| formula | symmetry | functional | result |
|---|---|---|---|
| triclinic Nb₅Ru₃O₁₆ | P1 | r²SCAN | shear modulus 83 GPa; Young's modulus 218 GPa |
| monoclinic CuHg₆Zn₈CmSe₈S₈ | Cm | HSE06 | calculated band gap 1.3 eV |